Simulation summary

Q: What does DFT (LDA) give for the neutral V$_\text{Ge}$ defect (next to 1 Si and 3 Sn) in ordered Sn$_{0.25}$Si$_{0.25}$Ge$_{0.5}$ [P3m1, #156] (32-atom supercell)?
A: The density of states within about 0.4 eV of the Fermi level is 0.236 states/eV per atom.